Simulation summary

DFT-r2SCAN gives interstitial O in HfZrO4 (space group Pc) (polar orthorhombic phase, Hf and Zr in alternate (001) planes, charge -2, C1 symmetry) an average O–Zr bond length over 2 bonds to the defect O of 2.092 Å and a net integrated spin magnetization of 0 μB.